When W substituting for Nb in Nb3In (space group Pm-3n) (1 in 24) is calculated with HSE06 hybrid DFT (remark: doubtful: it includes the strain energy of another functional's geometry), the substitutional energy is 0.66 eV.
When a neutral Ge vacancy defect (Vac(Ge)) (site 5 of 10) in Ge10Si5C (space group P1) (32 atoms per supercell) is calculated with DFT (PBEsol) (remark: doubtful: it relaxed to a cell whose proportions differ from the given one's by over 8%), the average DOS within approximately ±0.4 eV of the Fermi level is 0.205 states/eV per atom.
We ran DFT (PBEsol) on Hf4Cu3AgGe8 (space group I-42m) and found that its E_form is -0.44 eV per atom.
When intermetallic W4Ta7Mo5 (space group P-43m) is calculated with optB88-vdW, the average DOS within approximately ±0.4 eV of the Fermi level is 0.652 states/eV per atom and the ΔE_mix vs. Fm-3m WMo3 and Fm-3m WTa3 is -120.1 meV atom⁻¹.